Computed values

Task: estimate the the study of doping limits (r2SCAN+rVV10, against HSE06's band edges) result for ordered In0.75Al0.25N (space group I-42m).
Answer: p-type Fermi level limit above E_v 0.38 eV and n-type Fermi-level limit below E_C -2.37 eV